Computed values

Compound & Case & Theory & Remark & log10 of net reaction events per site per second at 150 °C, disregarding competing reactions & log10 of net reaction events per site per second at 250 °C, disregarding competing reactions & log10 of net reaction events per site per second at 350 °C, disregarding competing reactions \\
\hline
amorphous Si$_3$N$_4$ film surface with NH$_2$ and NH site densities of 4.3 and 4.3 nm⁻², respectively & reaction N-H* + Hf(OtBu)4 → N-Hf(OtBu)3* + tBuOH (Hf(OtBu)4 = tetrakis(tert-butoxo)hafnium) at a full inhibitor layer of butanal (bound by butanal → C4H8O*; 0.9 per nm²), 1.16 nm² surface unit cell, gas-phase pressure of 10 Pa & transition-state theory on r2SCAN+rVV10 & not checked against measurements; an unconfirmed saddle; crowded by its periodic images; its edge-sharing tetrahedra may be unusually reactive; one patch of a glass that a learned potential made; the separated products may be too high; the slab has a lower form; with estimated vibrations & 2.3 & 0.5 & -0.7 \\